First-principles data

Formula; Symmetry; System; Functional; Ionization potential [eV]
S1 Sb2 Se1 Te1; C2/m; two-dimensional (2D) nanosheet, 2 layers; HSE06+D3(BJ); 5.18
Cu1 K1 Te1; -; (112̄0) thin film, about 11 Å thick (on the ordered crystal's own axes), with Cs for the outermost K; vdW-DF-cx; 3.43
Li1 Lu1 Te2; R3̄m; (112̄0) surface plane, 10.5 Å film; r2SCAN meta-GGA; 4.94
As2 Ga2 In1 Sb1; Cm; (0 1 0) surface plane, 4.2 Å film; r2SCAN meta-GGA; 5.28
Cu2 Mg1 Se2; R3̄m; (112̄0) surface plane, 3.9 Å film; HSEsol; 5.64
Ca1 La2 O6 Zr1; P2₁/c; (0 1 0) surface plane, 6.0 Å film; DFT-LDA; 5.39
KBaHgSb; F-43m; (110) surface, 8.7 Å film; N12-SX; 3.05
Ba1 Cu1 F1 S1; P4/nmm; (1 0 0) surface plane, 4.0 Å film; GGA-PBEsol; 3.60